When Li(Ca) in Ca₂Al₂Hf₂O₉ in Pbcn is calculated with r2SCAN with HSE06 band edges (remark: further charges may be stable), the (0/1-) defect level above the top of the valence band is 1.54 eV and the (0/1-) defect level below the bottom of the conduction band is 5.30 eV.

We ran r2SCAN+rVV10 on Ca4MgN in Cmcm and found that its average volume per atom is 28 Å3/atom.

We ran DFT-r2SCAN on the (101̄0) face of BaZn₂F₆ in P3̄1m (outermost layer a half-occupied layer of BaF₂, subsurface Zn, from the bulk band edges) and found that its ionization potential (IP) is 7.6 eV.

We ran DFT-r2SCAN on the (101̄) face of La₄Ni₂Zn₃ in P2/m (outermost layer Ni, subsurface La) and found that its vacuum work function is 2.8 eV.

When a random alloy of Sc0.75Mg0.25B2 in P6/mmm is calculated with DFT-r2SCAN, the alloy mixing energy E_mix is 3.2 meV atom⁻¹, the regular solution parameter Ω is 0.051 eV per shared site, the mass density is 3.42 g/cm³ and the excess volume relative to Vegard's law is 0.2 %.

When the Cl(C)–Cᵢ pair in 4H-SiC in P6₃mc is calculated with DFT-HSE06 (remark: Cl_C–C_i(-1) has rearranged away from the named sites), the binding energy ((Cl(C)–Cᵢ)¹⁻ from Cl(C)⁰ + Cᵢ¹⁻, > 0 is attractive) is 3.58 eV.

When Sn(In) in MgIn₂SnAs₄ in I4̄2m (growth conditions giving the lowest defect formation energy) is calculated with r2SCAN+rVV10 with HSE06 band edges, the formation energy with the Fermi level at midgap is -0.16 eV.

When the (101) face of chalcopyrite ZnGeP₂ (outermost layer a half-occupied layer of P, subsurface Zn, P and Ge, from the bulk band edges) is calculated with DFT-HSE06, the electron affinity χ is 3.3 eV. In experiments on ZnGeP2 (I-42d), the electron affinity is 3.58 eV.

We ran DFT-HSE06 on the (0001) face of W₃MoS₈ in P6̄m2 (outermost layer S, subsurface W, S, S, W, S, S and Mo, from the bulk band edges) and found that its electron affinity χ is 4.2 eV.

We ran DFT-r2SCAN on the Al(Si)–Niᵢ pair in Si and found that its (0/1-) defect level above the top of the valence band is 0.39 eV.

We ran DFT-r2SCAN on the (001) face of Nb₄NiP in P4/mcc (outermost layer NiP, subsurface 4 Nb) and found that its vacuum work function is 4.4 eV.

When the (101̄0) face of Y₃CuGeS₇ in P6₃ (outermost layer a half-occupied layer of Cu, subsurface 2 S) is calculated with DFT-r2SCAN, the γ_surf is 0.7 J/m^2.